- α-cristobalite SiO2(101) with 4.9 NH2 per nm², etch step (*O)3SiF + HF(g) → (*O)2SiF2 + *OH (HF breaking the Si-O back bond), 1.63 nm² cell: rev-vdW-DF2//r2SCAN+rVV10 (remark: r2SCAN+rVV10 missed its lab check on barriers; the surface is metastable, as it has a lower form) E(TS) − E(adsorbed reactants) 1.36 eV, ETS (relative to separated reactants) 0.72 eV, activation energy of the reverse reaction 0.55 eV
- clean Ta(110), reaction GeH4 → GeH3* + H* (dissociative adsorption), 1.23 nm² supercell: r2SCAN+rVV10 (remark: this method missed its lab check on barriers; no saddle was found) reaction barrier referenced to the starting point of the path 0.00 eV